With r2SCAN, we obtain for the Ga vacancy plus 3 H near the interface of Al₂O₃ on GaN(0001) (d = 0.8 Å into GaN, interface 1: Ga-polar GaN(0001)/Al₂O₃) (remark: one site in one model; not checked against measurements) a passivation reaction energy relative to H₂ molecules, with the Fermi level at GaN midgap (negative if exothermic) of -6.45 eV.
With r2SCAN, we obtain for a dangling bond on a Ge atom back-bonded to three Ge atoms, with H added, near the interface between GeO₂ and Ge(001) (in the germanium, 0.8 Å away from interface 1) (remark: one site in one model; a lower structure may be missing; not checked against measurements) an energy of passivation with H₂ molecules as the source or sink of atoms (EF midway between the Ge VBM and CBM, negative if exothermic) of -0.44 eV.
With HSE06, we obtain for substitutional N on the Si sublattice with added H, close to the interface of SiO₂ on Si(001) (model 2) (in the silicon, 8.3 Å away from interface 1) (remark: one site in one model; the passivant doesn't stay bonded at the defect; not checked against measurements) an energy of passivation with H₂ molecules as the source or sink of atoms (EF midway between the Si VBM and CBM, negative if exothermic) of -0.69 eV.
Calculations on N on C's site with added H near the interface of nitrided SiO2 on the polar faces of 4H-SiC (1.4 Å from interface 1 into the 4H-SiC, Si-face (0001) 4H-SiC in contact with nitrided SiO₂) with HISS (remark: one site in one model; its depth differs with its charge; not checked against measurements) yield a reaction energy ΔE for passivation with H₂ molecules as the atom reservoir (ΔE < 0 if exothermic, EF at midgap in 4H-SiC) of 0.60 eV.
With r2SCAN, we obtain for C on N's site with added H near the interface of Si3N4 on the polar faces of GaN (d = 1.4 Å into GaN, interface 1: Ga-polar GaN(0001)/Si₃N₄) (remark: one site in one model; its depth differs with its charge; not checked against measurements) a passivation reaction energy relative to H₂ molecules, with the Fermi level at GaN midgap (negative if exothermic) of -1.33 eV.